Ba5Ga2As6 (No. 55) | r²SCAN+rVV10 | electrons per atom (filled shells, Ba 5p): 6.0 | band centre from the Fermi level (filled shells, Ba 5p): -13.49 eV | electrons per atom (filled shells, Ga 4s): 1.2 | band centre from the Fermi level (filled shells, Ga 4s): -6.73 eV | electrons per atom (filled shells, Ga 4p): 2.0 | electrons per atom (filled shells, As 4s): 1.7
Zr2Pt9Bi (No. 123) | r²SCAN | reflectance (450 nm): 59 % | reflectance (550 nm): 55 % | reflectance (633 nm): 60 % | reflectance (650 nm): 60 %
Zr2Pd4Pt (No. 12) | r²SCAN | electrons per atom (filled shells, Zr 4d): 2.9 | band centre from the Fermi level (filled shells, Zr 4d): -2.78 eV | electrons per atom (filled shells, Pd 4d): 9.2 | band centre from the Fermi level (filled shells, Pd 4d): -3.06 eV | electrons per atom (filled shells, Pt 5d): 9.0 | band centre from the Fermi level (filled shells, Pt 5d): -3.61 eV
kingstonite (Rh3S4) (C2/m) | r²SCAN | nearest neighbours (Rh–S): 2.26 Å | nearest neighbours (S–S): 2.26 Å
Tb4PtGa12 (No. 229) | r²SCAN | shear modulus: 62.8 GPa | Young's modulus: 153 GPa | Poisson ratio: 0.22 | density: 8.80 g/cm³ | hydrostatic bulk modulus: 90.0 GPa | universal anisotropy index: 0.00
RbTi3NbO9 (No. 31) | r²SCAN | distance to the next valence band: 0.00 eV
VPt6Ga (P4/mmm) | r²SCAN | states at the Fermi level per eV per atom of its element (V 3d): 0.75 | states at the Fermi level per eV per atom of its element (Pt 5d): 0.66 | states at the Fermi level per eV per atom of its element (Ga 4s): 0.022 | states at the Fermi level per eV per atom of its element (Ga 4p): 0.11
LaIr4In6 (No. 121) | r²SCAN | formation energy: -0.40 eV per atom
CsAgTc2O8 (C2/m) | r²SCAN | field gradient Vzz (Cs): -7.66 ×10²¹ V/m² | field gradient's asymmetry (Cs): 0.66 | quadrupole coupling size (Cs): 0.636 MHz | highest NQR line (Cs): 0.130 MHz | field gradient Vzz (Ag): 6.72 ×10²¹ V/m² | field gradient's asymmetry (Ag): 0.95
Sr2IrPdN (P4/mmm) | r²SCAN | interband ε2 (3 eV): 7.2 | interband ε2 (5 eV): 3.3
NiPd5Se8 (No. 216) | r²SCAN | absorption of a small sphere in water (400 to 700 nm): 20 μm²/μm³ | absorption of a small sphere in water (700 to 1350 nm): 4.6 μm²/μm³
CeSCl (No. 61) | r²SCAN+rVV10 | magnetisation: 0.15 T